HSE06, with r²SCAN's spin-orbit correction gives Tl2GeS3 (P-1, No. 2) a calculated photodiode band gap of 2.13 eV.
DFT (r2SCAN) gives SrTa4O6 (P4/mmm, No. 123) a r.m.s. velocity on the Fermi surface of 5.58 10⁵ m/s, a plasma energy along the a direction of 3.49 eV, a plasma energy along the b direction of 3.49 eV and a c-axis plasma energy ħω_p of 2.87 eV.